Simulation summary

- interstitial O near the interface of SiO2 on the polar faces of 4H-SiC, SiO2/4H-SiC interface 1 (Si face, (0001)), 0.3 Å into the 4H-SiC, bonded to 1 C and 1 Si for q = 0, to 2 Si for q = -2: HSE06 (remark: one site in one model; a metastable level; its rebonding leaves an atom further out short of a bond; the defect moves or rebonds away from this site; its depth differs with its charge; this method missed its lab check; includes rebonding) vertical level above valence band of 4H-SiC (charge -1 to -2) 2.52 eV, relaxation energy after the vertical transition (charge -1 to -2) 1.12 eV, mass-weighted displacement ΔQ between the charge states (-1/-2) 13.3 amu^½ Å